Computed values

r2SCAN meta-GGA run on SrCa(O2)2 in P4/mmm finished: high-frequency dielectric constant ε_∞ (r2SCAN) = 3.16
r2SCAN meta-GGA run on Zn2Ge2SbP3 in C2 finished: high-frequency dielectric constant ε_∞ (r2SCAN) = 12.42
r2SCAN meta-GGA run on Bi4CdO8 in P-1 finished: high-frequency dielectric constant ε_∞ (r2SCAN) = 5.52
r2SCAN meta-GGA run on kyawthuite (BiSbO4) in C2/c finished: high-frequency dielectric constant ε_∞ (r2SCAN) = 4.95
r2SCAN meta-GGA run on Ag8Cd4Si4Te7Se8S in P1 finished: high-frequency dielectric constant ε_∞ (r2SCAN) = 8.07
r2SCAN meta-GGA run on Rb5NdO4 in Pmmn finished: high-frequency dielectric constant ε_∞ (r2SCAN) = 2.91
r2SCAN meta-GGA run on Mg2Si2AsP3 in C2 finished: high-frequency dielectric constant ε_∞ (r2SCAN) = 7.97
r2SCAN meta-GGA run on beta-Y2Si2O7 finished: high-frequency dielectric constant ε_∞ (r2SCAN) = 3.06
r2SCAN meta-GGA run on LiAlZrO4 in Imma finished: high-frequency dielectric constant ε_∞ (r2SCAN) = 3.44
r2SCAN meta-GGA run on KLaSiO4 in Pnma finished: high-frequency dielectric constant ε_∞ (r2SCAN) = 3.31
r2SCAN meta-GGA run on ZnSnN2 in Pmc2_1 finished: high-frequency dielectric constant ε_∞ (r2SCAN) = 7.68
r2SCAN meta-GGA run on ZnBeS2 in I-42d finished: high-frequency dielectric constant ε_∞ (r2SCAN) = 5.23